When BiInS3 (#62) is calculated with r2SCAN meta-GGA, the net magnetic moment μ is 0.00 μB/atom.